crystal, symmetry, case, functional, remark, result
NiAl, "Pm-3m, No. 221", "Pd replacing Al, rich limits set by the pure elements or spontaneous vacancies, ignoring other compounds", RPBE on r2SCAN geometries, not checked against measurements, dissolution energy of Pd from bulk Pd (Ni-rich) -0.43 eV; dissolution energy of Pd from bulk Pd (Al-rich) 0.61 eV
amorphous AlN, -, "one Ar atom, at one cell's lowest site, centred 0.78 Å from the nearest atom of the undisturbed glass, closest contact Ar to Al 2.52 Å", r2SCAN+rVV10, not checked against measurements; a learned potential made the glass; bonds of the glass change, incorporation energy relative to the isolated gas species (negative if bound) 2.97 eV; zero-point energy (ZPE) contribution to the energy of solution 0.04 eV
an extra Ru atom in hydrogenated amorphous silicon carbide (SiC:H) with 42% H, -, "charge 0, mean over cells' lowest sites", HSE06 on r2SCAN geometries, not checked against measurements; the glass is a bond-switching model, incorporation energy relative to an isolated Ru atom -4.53 eV
RhSi, "Pnma, No. 62", "oxygen trapped by the silicon vacancy, O next to 2 Si and 1 Rh, including the vacancy's formation, O taken from H2O with release of H2, removed Si referred to the pure element", r²SCAN, not checked against measurements, solution energy E_sol excluding zero-point energy 4.01 eV; ZPE-corrected solution energy 3.77 eV
hydrogenated amorphous silicon carbonitride (SiCN:H) with 21% H (modelled as Si46N32C26H28), -, "one N2 molecule, at one cell's lowest site, centred 2.57 Å from the nearest atom of the undisturbed glass, closest contact N to H 2.60 Å", r2SCAN+rVV10, "not checked against measurements; the glass is a bond-switching model; for the intact gas, which may also react with the glass", incorporation energy relative to the isolated gas species (negative if bound) -0.29 eV; zero-point energy (ZPE) contribution to the energy of solution 0.02 eV
an extra Ga atom in amorphous silicon oxycarbide with 9% C and no H, -, "charge +3, Fermi level at mid-gap, mean over cells' lowest sites", HSE06 on r2SCAN geometries, not checked against measurements; the glass is a bond-switching model, incorporation energy relative to an isolated Ga atom 2.84 eV
"hydrogenated silicon nitride glass (SiN:H, H atomic fraction 20%) represented by Si44N62H26", -, "one triplet O2 molecule, at one cell's lowest site, centred 2.03 Å from the nearest atom of the undisturbed glass, closest contact O to H 1.89 Å", PBE0-D3(BJ) on r2SCAN+rVV10 geometries, not checked against measurements; the glass is a bond-switching model; the search can miss sites where the gas takes an electron or reacts, incorporation energy relative to the isolated gas species (negative if bound) 0.27 eV
an extra Li atom in hydrogenated amorphous silicon carbonitride (SiCN:H) with 21% H, -, "charge 0, mean over cells' lowest sites", r2SCAN+rVV10 on r2SCAN geometries, not checked against measurements; the glass is a bond-switching model; the guest binds to a flaw of the glass in some cells; the glass settled further in some cells; charge or spin leaves the guest in some cells, solution energy with respect to elemental bulk Li -1.27 eV; incorporation energy relative to an isolated Li atom -2.89 eV
a-Ga2O3, -, "one H2O molecule, at one cell's lowest site, centred 2.59 Å from the nearest atom of the undisturbed glass, closest contact H to O 1.43 Å", r2SCAN+rVV10, "not checked against measurements; a learned potential made the glass; bonds of the glass change; for the intact gas, which may also react with the glass", incorporation energy relative to the isolated gas species (negative if bound) -1.02 eV; zero-point energy (ZPE) contribution to the energy of solution 0.09 eV
ZrN, Fm-3m, "Ti on Zr's site, rich limits set by the pure elements or spontaneous vacancies, ignoring other compounds", RPBE on r2SCAN geometries, not checked against measurements, dissolution energy of Ti from bulk Ti (Zr-rich) -0.04 eV; dissolution energy of Ti from bulk Ti (N-rich) -2.01 eV
additional tungsten atom in the amorphous WSi2 matrix, -, "relaxed from the largest voids, mean over sites", PBEsol on r2SCAN geometries, not checked against measurements; a learned potential made the glass; the glass settled further at some sites, solution energy with respect to elemental bulk W 0.04 eV
Co-atom interstitial in amorphous SiCN:H film material with hydrogen concentration of 39 at.%, -, "charge +3, Fermi level at mid-gap, mean over cells' lowest sites", HSE06 on r2SCAN geometries, not checked against measurements; the glass is a bond-switching model; charge or spin leaves the guest in some cells; an electronic state is unsure; the glass settled further in some cells, incorporation energy relative to an isolated Co atom 3.18 eV